- Cu$_2$Pt$_7$ in P-31m: MS2 electronic density of states near the Fermi level (within about 0.4 eV) 1.097 states/eV per atom
- H2CuSe2O6 in P21/c: LC-ωPBE (remark: not the ground state; doubtful) computed largest E$_g$ near the Fermi energy 8.733 eV
- Li$_2$PtF$_6$ (lithium hexafluoroplatinate(IV)) in P4$_2$/mnm, (100) surface, 9.3 Å film: HISS ionization potential (IP) 9.8 eV
- MgInVCl6 in P312: PET-OMat-S (machine-learned potential) lowest Γ-point phonon frequency excluding acoustic modes (imaginary reported as negative) 40.55 cm^-1
- PdTe2 in P-3m1: GGA-PBEsol electronic density of states near the Fermi level (within about 0.4 eV) 0.477 states/eV per atom
- Hf$_3$S$_5$Te in P31m, 2D form, 1 layer: HSE06+D3 computed smallest valence-to-conduction band gap at the same k-point 2.205 eV
- CaTlBr3, In substituting for Ca in a sheet, 1 in 6: r2SCAN+D4 ionization potential (IP) 4.8 eV
- CdHg2ZnTe4 in P-42m, neutral Hg-on-Cd antisite, 32-atom cell: r2SCAN50 computed largest E$_g$ near the Fermi energy 3.095 eV, computed ε(lowest unoccupied) − ε(highest occupied) 3.095 eV